DFT results

PBEsol predicts that Sn2HfRuO6 (P4/mmm) (pressurized to 8 GPa) has a unit-cell edge length a of 3.946 Å, a c lattice constant of 7.922 Å, a density of 8.252 g/cm3, an average nearest-neighbor distance of 2.118 Å, a shortest Ru–neighbor distance in the first coordination shell of 1.933 Å and a d_max from Ru to its first coordination shell of 1.973 Å.